First-principles data

Task: estimate the PBEsol on HSE06 geometries result for a defect pair of a Hf substitutional on Al and a Hf substitutional on Al in corundum (Al2O3) (charge +1, spin 1/2, about D3 symmetry, nucleus: O with 4 Al at 1.87 to 1.98 Å, 3.59 Å from the atom with the most spin, mean of 3 alike).
Answer: ¹⁷O Fermi contact term -1.73 MHz, electron–nuclear dipolar coupling constant T for ¹⁷O (A∥ = A_iso + 2T) -0.21 MHz, CQ(¹⁷O) 2.19 MHz and atomic spin population (Voronoi partitioning) 0.000 electrons

Task: estimate the DD-PBE0 on HSE06 geometries result for Ca on Hf's site next to S on O's site in monoclinic HfO2 (space group P21/c) (charge +1, spin 1/2, on the O site with 3 Hf at a mean 2.08 Å, about C1 symmetry, nucleus: O with 4 Hf at 2.12 to 2.28 Å, 2.82 Å from the atom with the most spin) (remark: this charge is never the stable one).
Answer: ¹⁷O Fermi contact term -4.38 MHz, electron–nuclear dipolar coupling constant T for ¹⁷O (A∥ = A_iso + 2T) -2.03 MHz, CQ(¹⁷O) -0.95 MHz and atomic spin population (Voronoi partitioning) 0.012 electrons

Task: estimate the r2SCAN on HSE06 geometries result for a defect pair of a Ge substitutional on Zr and a Si substitutional on Zr in monoclinic O2Zr (charge +1, spin 1/2, about C1 symmetry, nucleus: O with 1 Si at 1.67 Å and 2 Zr at 2.44 to 2.61 Å, 2.14 Å from the atom with the most spin) (remark: in a test radical the isotropic part was over 25% off the all-electron value).
Answer: ¹⁷O Fermi contact term -87.0 MHz and electron–nuclear dipolar coupling constant T for ¹⁷O (A∥ = A_iso + 2T) -63.3 MHz